Simulation summary

film of SrNb$_2$O$_6$(010) on CuGaSe$_2$(110)
functional: r2SCAN+rVV10 with HSE06 band edges
valence band offset (SrNb$_2$O$_6$ relative to CuGaSe$_2$): -2.97 eV
conduction band offset (SrNb$_2$O$_6$ relative to CuGaSe$_2$): 0.174 eV

film of GaAs(110) on Sr$_2$ZnN$_2$(001)
functional: r2SCAN+rVV10 with HSE06 band edges
valence band offset (GaAs relative to Sr$_2$ZnN$_2$): -0.713 eV
conduction band offset (GaAs relative to Sr$_2$ZnN$_2$): -1.03 eV

film of Cu$_2$CdSnTe$_4$(001) on rhombohedral GeTe(11-20)
functional: r2SCAN+rVV10 with HSE06 band edges
valence band offset (Cu$_2$CdSnTe$_4$ relative to GeTe): 0.105 eV
conduction band offset (Cu$_2$CdSnTe$_4$ relative to GeTe): -0.0880 eV

film of AlF$_3$(0001) on hexagonal MoS$_2$(0001)
functional: r2SCAN+rVV10 with HSE06 band edges
valence band offset (AlF$_3$ relative to MoS$_2$): -8.82 eV
conduction band offset (AlF$_3$ relative to MoS$_2$): 0.481 eV

film of hexagonal MoS$_2$(0001) on Ge(100), lattice match 2
functional: r2SCAN+rVV10 with HSE06 band edges
valence band offset (MoS$_2$ relative to Ge): -0.986 eV
conduction band offset (MoS$_2$ relative to Ge): -0.211 eV

F-43m CdSe(110) on Fm-3m MgO(100)
functional: r2SCAN+rVV10 with HSE06 band edges
valence band offset (CdSe relative to MgO): 1.11 eV
conduction band offset (CdSe relative to MgO): -4.19 eV

film of hexagonal MoS$_2$(0001) on MgF$_2$(101)
functional: r2SCAN+rVV10 with HSE06 band edges
valence band offset (MoS$_2$ relative to MgF$_2$): 4.94 eV
conduction band offset (MoS$_2$ relative to MgF$_2$): -3.24 eV

film of TiO$_2$(110) [P4$_2$/mnm] on BaO(100), lattice match 2
functional: r2SCAN+rVV10 with HSE06 band edges
valence band offset (TiO$_2$ relative to BaO): -2.34 eV
conduction band offset (TiO$_2$ relative to BaO): -2.19 eV

film of Na$_2$O(110) on SnO$_2$(110), lattice match 2
functional: r2SCAN+rVV10 with HSE06 band edges
valence band offset (Na$_2$O relative to SnO$_2$): 1.37 eV
conduction band offset (Na$_2$O relative to SnO$_2$): 2.10 eV

film of Ba$_2$BiSbO$_6$(11-20) on SiO$_2$(100) [P4$_1$2$_1$2]
functional: r2SCAN+rVV10 with HSE06 band edges
valence band offset (Ba$_2$BiSbO$_6$ relative to SiO$_2$): 2.84 eV
conduction band offset (Ba$_2$BiSbO$_6$ relative to SiO$_2$): -2.02 eV

film of ScF$_3$(110) on SrZn$_2$As$_2$(0001)
functional: r2SCAN+rVV10 with HSE06 band edges
valence band offset (ScF$_3$ relative to SrZn$_2$As$_2$): -5.87 eV
conduction band offset (ScF$_3$ relative to SrZn$_2$As$_2$): 1.84 eV

film of ZnO(10-10) on CaCrO$_4$(110)
functional: r2SCAN+rVV10 with HSE06 band edges
valence band offset (ZnO relative to CaCrO$_4$): 1.48 eV
conduction band offset (ZnO relative to CaCrO$_4$): 0.439 eV

P-3m1 SrZn2As2(0001) on P63/mmc BN(0001)
functional: r2SCAN+rVV10 with HSE06 band edges
valence band offset (SrZn$_2$As$_2$ relative to BN): 2.42 eV
conduction band offset (SrZn$_2$As$_2$ relative to BN): -2.01 eV

film of Sb$_2$Te$_3$(0001) on hexagonal MoTe$_2$(0001)
functional: r2SCAN+rVV10 with HSE06 band edges
valence band offset (Sb$_2$Te$_3$ relative to MoTe$_2$): 0.506 eV
conduction band offset (Sb$_2$Te$_3$ relative to MoTe$_2$): -0.491 eV

film of K$_3$Bi(0001) on Mg$_3$Nb$_6$O$_{11}$(0001)
functional: r2SCAN+rVV10 with HSE06 band edges
valence band offset (K$_3$Bi relative to Mg$_3$Nb$_6$O$_{11}$): -0.501 eV
conduction band offset (K$_3$Bi relative to Mg$_3$Nb$_6$O$_{11}$): -1.51 eV

film of CuGaTe$_2$(110) on BaSnO$_3$(110)
functional: r2SCAN+rVV10 with HSE06 band edges
valence band offset (CuGaTe$_2$ relative to BaSnO$_3$): 2.95 eV
conduction band offset (CuGaTe$_2$ relative to BaSnO$_3$): 1.56 eV